Calculated properties

A surface Mo atom (bonded to O and 10 Mo, and to Cl of the adsorbate; 1.1 Å below the adsorbate-free surface's top heavy atom) beside intact adsorbed AlMe2Cl on Mo(110), with half a layer of O in threefold hollows (2×1) (coverage 0.89 per nm²) was studied in RPBE ΔSCF on r2SCAN+rVV10 geometries (remark: its lab check passed, but had no case like this; at best metastable, as a reacted form is lower), where its Mo 3d5/2 core-electron binding energy (CEBE) from EF on a scale anchored to one measured line equals 228.14 eV and its ΔEB(Mo 3d5/2) relative to the substrate line equals 0.24 eV.